Calculated properties

Crystal, Symmetry, Functional, Result
TaNiOs, P21/m, "r2SCAN, intrinsic part, bands filled at 300 K", spin Hall conductivity σSH from the r2SCAN meta-GGA 164 ħ/e S/cm; r2SCAN spin Hall conductivity with spin polarization parallel to the spin current 329 ħ/e S/cm
CaIr2GaSi, "I4mm, No. 107", "r2SCAN, intrinsic part, bands filled at 300 K", spin Hall conductivity σSH from the r2SCAN meta-GGA 115 ħ/e S/cm; r2SCAN spin Hall conductivity with spin polarization parallel to the spin current 209 ħ/e S/cm
Zn2TlSb2, "I4cm, No. 108", "r2SCAN, intrinsic part, bands filled at 300 K", spin Hall conductivity σSH from the r2SCAN meta-GGA 422 ħ/e S/cm
orthorhombic Y3Ge5, -, "r2SCAN, intrinsic part, bands filled at 300 K", spin Hall conductivity σSH from the r2SCAN meta-GGA -94 ħ/e S/cm; r2SCAN spin Hall conductivity with spin polarization parallel to the spin current 163 ħ/e S/cm
YTeSe, "Cmcm, No. 63", "r2SCAN, intrinsic part, bands filled at 300 K", spin Hall conductivity σSH from the r2SCAN meta-GGA -21 ħ/e S/cm
In3Se4, Fd-3m, "r2SCAN, intrinsic part, bands filled at 300 K", spin Hall conductivity σSH from the r2SCAN meta-GGA 97 ħ/e S/cm; r2SCAN spin Hall conductivity with spin polarization parallel to the spin current 0 ħ/e S/cm
BaBi2, "Cmcm, No. 63", "r2SCAN, intrinsic part, bands filled at 300 K", spin Hall conductivity σSH from the r2SCAN meta-GGA 102 ħ/e S/cm; r2SCAN spin Hall conductivity with spin polarization parallel to the spin current 164 ħ/e S/cm
HfTiN, "C2/m, No. 12", "r2SCAN, intrinsic part, bands filled at 300 K", spin Hall conductivity σSH from the r2SCAN meta-GGA -181 ħ/e S/cm; r2SCAN spin Hall conductivity with spin polarization parallel to the spin current 119 ħ/e S/cm
ε-dititanium nitride, "P42/mnm, No. 136", "r2SCAN, intrinsic part, bands filled at 300 K", spin Hall conductivity σSH from the r2SCAN meta-GGA -97 ħ/e S/cm; r2SCAN spin Hall conductivity with spin polarization parallel to the spin current 11 ħ/e S/cm
Sc4Ir2In5, "Pbam, No. 55", "r2SCAN, intrinsic part, bands filled at 300 K", spin Hall conductivity σSH from the r2SCAN meta-GGA 31 ħ/e S/cm; r2SCAN spin Hall conductivity with spin polarization parallel to the spin current 252 ħ/e S/cm
half-Heusler NiZnSb, -, "r2SCAN, intrinsic part, bands filled at 300 K", spin Hall conductivity σSH from the r2SCAN meta-GGA 475 ħ/e S/cm; r2SCAN spin Hall conductivity with spin polarization parallel to the spin current 0 ħ/e S/cm
Hf2MoGe2, "P4/mbm, No. 127", "r2SCAN, intrinsic part, bands filled at 300 K", spin Hall conductivity σSH from the r2SCAN meta-GGA -697 ħ/e S/cm; r2SCAN spin Hall conductivity with spin polarization parallel to the spin current 81 ħ/e S/cm
WRu4Ga3, "R-3m, No. 166", "r2SCAN, intrinsic part, bands filled at 300 K", spin Hall conductivity σSH from the r2SCAN meta-GGA -38 ħ/e S/cm; r2SCAN spin Hall conductivity with spin polarization parallel to the spin current 36 ħ/e S/cm
NbPd5Ag2, "I4/mmm, No. 139", "r2SCAN, intrinsic part, bands filled at 300 K", spin Hall conductivity σSH from the r2SCAN meta-GGA 275 ħ/e S/cm
Sc4GeTe3, "Pm-3m, No. 221", "r2SCAN, intrinsic part, bands filled at 300 K", spin Hall conductivity σSH from the r2SCAN meta-GGA -30 ħ/e S/cm; r2SCAN spin Hall conductivity with spin polarization parallel to the spin current 0 ħ/e S/cm
BaAu5, P6/mmm, "r2SCAN, intrinsic part, bands filled at 300 K", spin Hall conductivity σSH from the r2SCAN meta-GGA 206 ħ/e S/cm; r2SCAN spin Hall conductivity with spin polarization parallel to the spin current 12 ħ/e S/cm